BiSbO4 [Cmmm], +2.4% uniaxial strain along [010], other dimensions held | TPSS | energy relative to the unstrained cell: 5.496 meV/atom | uniaxial stress, positive in tension: 5.025 GPa
sinoite (Si₂N₂O), uniaxially strained by +0.5% along [001] | DFT (PBE) | energy relative to the unstrained cell: 0.252 meV/atom | uniaxial stress, positive in tension: 1.520 GPa
Nb₅N₆ [P6₃/mcm], -2.4% biaxial (101̄0) strain at constant perpendicular cell length | DFT (PBE) (remark: doubtful) | energy relative to the unstrained cell: 28.44 meV/atom
Zn2ZrTiO6 [C2/m], +1% biaxial strain in the (001) plane | rigid-ion Morse (force field) | energy relative to the unstrained cell: 2.008 meV/atom | mean in-plane stress, positive in tension: 2.573 GPa
BiTe [P-3m1], +1.6% biaxial strain in the (0001) plane | PBE+D3(BJ) | energy relative to the unstrained cell: 3.298 meV/atom | mean in-plane stress, positive in tension: 0.972 GPa
CdHgTe₂ [P3m1], +2% biaxial strain parallel to (0001) | DFT-LDA | energy relative to the unstrained cell: 6.577 meV/atom | mean in-plane stress, positive in tension: 1.517 GPa
Ga4Se3S [R3m], +0.8% biaxial strain in the (0001) plane | PET-OMat-S+D3(BJ) (machine-learned potential) | energy relative to the unstrained cell: 1.110 meV/atom | mean in-plane stress, positive in tension: 0.915 GPa
Ca2Sn [Pnma], +0.75% shear strain between [010] and [100] | r2SCAN meta-GGA | energy relative to the unstrained cell: 0.162 meV/atom | shear stress: 0.216 GPa
WRe [Cmmm], -1% biaxial strain parallel to (100) | EAM (force field) | energy relative to the unstrained cell: 4.432 meV/atom | mean in-plane stress, positive in tension: -4.862 GPa
WMoS4 [P-6m2], +2.25% biaxial strain in the (0001) plane | GFN1-xTB (tight binding) (remark: doubtful: it relaxed to a cell whose proportions differ from the given one's by over 8%) | energy relative to the unstrained cell: 11.19 meV/atom | mean in-plane stress, positive in tension: 4.441 GPa
Al4As3Sb [R3m], +2% biaxial strain in the (0001) plane, other dimensions held | PET-OMAD-S (machine-learned potential) | energy relative to the unstrained cell: 8.677 meV/atom | mean in-plane stress, positive in tension: 2.728 GPa
WHfSi2O8 [Imm2], +2% biaxial strain in the (001) plane | DFT (PBEsol) | energy relative to the unstrained cell: 9.886 meV/atom | mean in-plane stress, positive in tension: 8.175 GPa